Computed values

crystal	symmetry	case	theory	result	measured
Au4SiP8	I41/a	-	r2SCAN shifted to the HSE06 gap	calculated absorption onset energy minus bandgap 0.43 eV; E_onset (direct absorption, α = 10/μm) 1.83 eV; coefficient of direct absorption for 589 nm light 37 per μm; theoretical maximum power conversion efficiency of a 0.5 μm thick solar cell from direct absorption 20.9 %	-
HfSnSe4	C2/m	119Sn Mössbauer effect	r2SCAN+rVV10	Sn isomer shift relative to CaSnO3 or SnO2 1.42 mm/s; quadrupolar splitting for Sn -0.50 mm/s; EFG V_zz (Sn) 6.03 ×10²¹ V/m²; quadrupole asymmetry parameter for tin 0.19	-
C10H20CaN2O8S2	P-1	-	r2SCAN+rVV10	E_above_hull 114 meV atom⁻¹; cohesive energy E_c 4.49 eV/atom; density 1.72 g/cc	-
Fe2C2N3H3F5	C2/c	-	r2SCAN	EFG V_zz (C) -2.59 ×10²¹ V/m²; quadrupole asymmetry parameter for carbon 0.32	-
HgCd5O6	C2/m	-	r2SCAN	DOS at E_F 0.046 per eV per atom	-
RbNaWSe4	P21/m	-	r2SCAN+rVV10	mean atomic volume 30.6 Å^3/atom	-
Cs2Al2ZrMo6O24	P-1	-	r2SCAN	E_above_hull 0.0 meV atom⁻¹; cohesive energy E_c 5.80 eV/atom; density 3.90 g/cc	-
54R-ZnS	R3m	-	r2SCAN	ab-plane effective electron mass 0.21 m_e; electron effective mass along c 0.23 m_e	ZnS (wurtzite, P63mc): electron mass 0.28 m_e (in the basal plane), electron mass 0.28 m_e (along c)
Sc4ZnC2Sb	P-6m2	-	r2SCAN	EFG V_zz (Zn) -3.36 ×10²¹ V/m²; quadrupole asymmetry parameter for zinc 0.00; Zn quadrupolar coupling magnitude 9.92 MHz; highest Zn NQR frequency 2.98 MHz; EFG V_zz (C) 0.50 ×10²¹ V/m²; quadrupole asymmetry parameter for carbon 0.00	-
Hf5S8	C2/m	-	r2SCAN	compression modulus 76 GPa	-
La2O2Te	I4/mmm	-	r2SCAN shifted to the HSE06 gap+SOC	ordinary refractive index at 589 nm 2.69; refractive index for 589 nm light polarised parallel to the c-axis 2.47	-
PdV2O6	C2/c	-	r2SCAN shifted to the HSE06 gap	calculated absorption onset energy minus bandgap 0.57 eV; E_onset (direct absorption, α = 10/μm) 2.93 eV; coefficient of direct absorption for 589 nm light 0.013 per μm; theoretical maximum power conversion efficiency of a 0.5 μm thick solar cell from direct absorption 10.6 %	-
Sr2Mg3Ga2	C2/m	-	r2SCAN	formation energy per atom -0.28 eV/atom	-
MgAg6Zn5	Cmmm	-	r2SCAN	ratio of absorption cross-section to particle volume for a small sphere suspended in water at wavelengths of 400 to 700 nm 22 μm²/μm³; ratio of absorption cross-section to particle volume for a small sphere suspended in water at wavelengths of 700 to 1350 nm 0.69 μm²/μm³	-
LaTiSbO6	P312	-	r2SCAN	first-order pressure coefficient of the electronic gap 19.1 meV/GPa; calculated hydrostatic deformation potential of the gap (dE_g/dlnV) -2.67 eV; calculated direct band gap deformation potential ∂E_g,dir/∂ln V -1.65 eV; bulk modulus −V(∂P/∂V) 140 GPa	-
Rb2C2O4	Pbam	-	r2SCAN+SOC	spin splitting of the valence band 0.00 meV; linear spin-splitting coefficient for holes 0.00 eV Å; SOC-induced conduction-band spin splitting 0.00 meV; spin-splitting coefficient α_CB 0.00 eV Å	-